Calculated properties

Calculations on an O atom (bonded to 4 In; 3.40 Å from the defect) at interstitial H (charge +1; as a hydroxyl; nearest metals In at 2.6 Å, In at 2.7 Å, In at 2.7 Å, In at 2.8 Å and In at 2.9 Å) in a-In-Zn-O (cation ratio In:Zn = 1:1) with r²SCAN (remark: such values missed their lab check; a learned potential made the glass) yield a quadrupole coupling C_Q of ¹⁷O of 2.88 MHz and a field-gradient asymmetry η of 0.61.
Calculations on an O atom (bonded to 3 In; 3.15 Å from the defect) at interstitial H (charge -1; as a hydroxyl; nearest metals In at 2.8 Å, In at 2.8 Å, In at 3.0 Å, In at 3.0 Å and In at 3.2 Å) in a-In-Ga-O (cation ratio In:Ga = 2:1) with HSE06 on r2SCAN geometries (remark: such values missed their lab check; a learned potential made the glass; metals trap two of the electrons, and in HSE06 such forms are almost never as stable as charge +1; includes a lasting rearrangement of the glass) yield a quadrupole coupling C_Q of ¹⁷O of 5.78 MHz.
With HSE06 on r2SCAN geometries, we obtain for an O atom (bonded to 1 In, 1 Ga and 1 Zn; 3.98 Å from the defect) at interstitial H (charge -1; as H on metal; nearest metals Zn at 1.6 Å, Ga at 1.9 Å, Ga at 2.7 Å, Zn at 2.7 Å and Zn at 3.6 Å) in amorphous In-Ga-Zn oxide (In:Ga:Zn = 1:3:2) (remark: such values missed their lab check; a learned potential made the glass; usually not the lowest form at this charge) a quadrupole coupling C_Q of ¹⁷O of 5.20 MHz.
With LAK on r2SCAN geometries, we obtain for an O atom (bonded to 2 In and 1 Ga; to 1 In and 2 Ga without the defect; 1.75 Å from the defect) at an O vacancy (charge +2; the missing O was bonded to 1 In and 2 Ga; nearest metals In at 2.1 Å, Ga at 2.2 Å, Ga at 2.4 Å, Ga at 3.0 Å and Ga at 3.7 Å) in a-In-Ga-O (cation ratio In:Ga = 1:2) (remark: such values missed their lab check; a learned potential made the glass; includes a lasting rearrangement of the glass) a quadrupole coupling C_Q of ¹⁷O of 4.99 MHz.
With r²SCAN, we obtain for an O atom (bonded to 1 Ga and 3 Zn; 3.76 Å from the defect) at interstitial H (charge -1; as a hydroxyl; nearest metals Zn at 2.2 Å, Zn at 2.4 Å, Zn at 2.4 Å, Zn at 2.5 Å and Zn at 2.6 Å) in a-Ga-Zn-O (cation ratio Ga:Zn = 1:2) (remark: such values missed their lab check; a learned potential made the glass; metals trap two of the electrons, and in HSE06 such forms are almost never as stable as charge +1; includes a lasting rearrangement of the glass) a quadrupole coupling C_Q of ¹⁷O of 2.59 MHz and a field-gradient asymmetry η of 0.39.
With HSE06 on r2SCAN geometries, we obtain for an O atom (bonded to 3 In and 1 Zn; 3.55 Å from the defect) at interstitial H (charge +1; as a hydroxyl; nearest metals Zn at 2.3 Å, In at 2.7 Å, Zn at 2.8 Å, In at 2.9 Å and Zn at 3.0 Å) in a-In-Zn-O (cation ratio In:Zn = 1:2) (remark: such values missed their lab check; a learned potential made the glass; includes a lasting rearrangement of the glass) a quadrupole coupling C_Q of ¹⁷O of 2.92 MHz.
Calculations on an O atom (bonded to 1 In, 2 Ga and 1 Zn at 1.88 to 2.30 Å) in a-In–Ga–Zn–O with cation ratio In:Ga:Zn = 1:2:1 (defect-free, melt-quenched sample 6) with HSE06 on r2SCAN geometries (remark: such values missed their lab check; a learned potential made the glass) yield a quadrupole coupling C_Q of ¹⁷O of -3.16 MHz.
With HSE06 on r2SCAN geometries, we obtain for an O atom (bonded to 3 In and 1 Zn at 2.12 to 2.25 Å) in a-In–Ga–Zn–O with cation ratio In:Ga:Zn = 2:1:3 (defect-free, melt-quenched sample 6) (remark: such values missed their lab check; a learned potential made the glass) a quadrupole coupling C_Q of ¹⁷O of -2.53 MHz.